Within HSE06@PBE, vacancy-ordered double perovskite Cs₂TeI₆ (ε_biax = +1.6% in the (001) plane) is found to have a calculated minimum direct energy gap of 2.191 eV.

MgZnTe₂ (space group P4̄m2, tetragonal) (ε_biax = +0.5% in the (001) plane) was studied in WC, where its calculated minimum direct energy gap equals 1.500 eV.

3C-SiC (under uniaxial strain of +4.5% in the [111] direction, other dimensions fixed) was studied in vdW-DF-cx, where its calculated minimum direct energy gap equals 4.161 eV. Measurements on unstrained SiC (3C, F-43m) find a smallest direct gap of 6.0 eV (298 K).

Within HSE06 hybrid DFT, B1 BaS (ε_biax = -1% in the (001) plane) is found to have a calculated minimum direct energy gap of 3.180 eV. In the lab, unstrained BaS (NaCl type, Fm-3m) shows a smallest direct gap of 3.94 eV (single crystal, 2 K, direct gap at X point).